Simulation summary

crystal & symmetry & case & functional & remark & result \\
\hline
Na2Li3RuO4 & C2 & - & HSE06 & - & maximum site-projected spin moment 2.339 μB; energy of mixing ΔE$_{mix}$ (reference states: Li$_5$RuO$_4$ and Na$_5$RuO$_4$, both in space group C2/m) 44.88 meV per atom \\
tetragonal WPt$_4$Cu$_3$ & I4/mmm & - & EAM (force field) & - & lowest optical phonon frequency at Γ (imaginary shown as negative) 77.44 cm-1 \\
TiTaNbRh & P4mm & (110) surface, 6.7 Å film & r2SCAN & - & N(E) within ~0.2 eV of E$_F$ 1.298 states/eV per atom \\
rhombohedral K$_2$MgC$_2$O$_6$ & R$\bar{3}$m & neutral vacancy on the magnesium sublattice, 44-atom cell & r2SCAN & - & total magnetic moment per cell 2 μB; maximum site-projected spin moment 0.089 μB \\
rhombohedral Sr$_2$ScBiO$_6$ (11$\bar{2}$0) surface & R$\bar{3}$ & 8.7 Å film & PBEsol & - & theoretical E$_g$^dir 1.158 eV \\
rhombohedral TiP$_2$S$_6$ & R3 & ultrathin sheet, 2 layers & LDA & - & CBM effective mass 2.73 mₑ \\
V2TiO5 & Cmcm & (001) surface, 14.6 Å film & PBEsol & - & N(E) within ~0.2 eV of E$_F$ 0.727 states/eV per atom; spin polarization near the Fermi level 99.38 %; maximum site-projected spin moment 1.456 μB \\
orthorhombic ordered Ge$_{0.75}$Si$_{0.25}$ (010) surface & Pmc2$_1$ & 20.6 Å film, hydrogen-capped & TPSS & - & ionization potential 4.19 eV \\
cubic AgCuAl$_6$ & Fm$\bar{3}$m & neutral vacancy on the silver sublattice, 32-atom cell, from the pure elements & MACE-MPA-0 (machine-learned potential) & - & defect formation enthalpy ΔH$_f$ 0.26 eV \\
U2O2Cl5 & Cmmm & - & HSE06+SOC & - & maximum site-projected spin moment 1.311 μB; maximum absolute site-resolved orbital moment m$_{orb}$ 3.231 μB \\
TaMo & I4/mmm & (110) surface, 11.2 Å film & HSE06 & - & theoretical band gap E$_g$ 0.00 eV \\
monoclinic V$_2$CrS$_6$ & C2/m & - & HSE06+D3(BJ) & - & total magnetic moment per atom 0.46 μB per atom \\
rhombohedral ordered Sn$_{0.2}$Ge$_{0.6}$Si$_{0.2}$ & R3m & phosphorus atom occupying a tin lattice site (site 1 of 2), 1 in 6 & HSE06 & - & N(E) within ~0.4 eV of E$_F$ 0.138 states/eV per atom \\
hexagonal ScPdSi (11$\bar{2}$0) surface & P$\bar{6}$m2 & 10.6 Å film & PBEsol & doubtful: the cells may differ in a second way, such as a distortion that only some of them made, so their differences needn't come from the stated change & N(E) within ~0.2 eV of E$_F$ 0.537 states/eV per atom \\
monoclinic Zr$_5$C$_4$N & C2/m & neutral vacancy on the zirconium sublattice (site 1 of 3), 30-atom cell & r2SCAN+SOC & - & N(E) within ~0.4 eV of E$_F$ 0.306 states/eV per atom \\
cubic ordered Ta$_{0.25}$Nb$_{0.75}$C & Pm$\bar{3}$m & - & LDA & doubtful: it includes the strain energy of another functional's geometry & energy of mixing ΔE$_{mix}$ (reference states: NbC and TaC, both in space group Fm$\bar{3}$m) -1.307 meV per atom \\
orthorhombic V$_6$Mo$_5$In & Immm & - & SevenNet-l3i5 (machine-learned potential) & - & formation energy per atom -0.05 eV per atom \\
rhombohedral CuGePSe & R3m & neutral vacancy on the germanium sublattice, 28-atom cell & r2SCAN & - & average outward displacement of the defect's nearest neighbors -0.120 Å; maximum change in position of a host atom 0.162 Å \\
Mn5Si3-type Zr$_5$Si$_3$ & P6$_3$/mcm & platinum atom occupying a silicon lattice site, 1 in 12 & PBEsol & - & substitution energy E$_{sub}$ 0.70 eV \\
orthorhombic Sr$_2$ZnSb$_2$ & Ibam & germanium atom occupying an antimony lattice site, 1 in 12 & PBEsol & doubtful: it relaxed to a cell whose proportions differ from the given one's by over 8% & substitution energy E$_{sub}$ 1.26 eV \\
cubic WZn$_6$ & Fm$\bar{3}$m & magnesium atom occupying a zinc lattice site, 1 in 24 & HSE06 & - & substitution energy E$_{sub}$ 0.29 eV \\
trigonal ordered Ga$_{0.625}$Al$_{0.375}$Te$_{0.375}$Se$_{0.625}$ & P3m1 & iron atom occupying a gallium lattice site (site 4 of 5), 1 in 15 & DD-r2SCANH & - & theoretical E$_{LUMO}$ − E$_{HOMO}$ 0.647 eV; total magnetic moment per cell 5 μB; maximum site-projected spin moment 3.783 μB \\
TaRhCuGa & F-43m & - & PBEsol & without LO-TO splitting & highest phonon wavenumber at q = 0 (without LO–TO splitting) 188 cm-1 \\
orthorhombic KAuSe (010) surface & Cmcm & 12.2 Å film & SevenNet-l3i5 (machine-learned potential) & - & surface formation energy 0.14 J/m² \\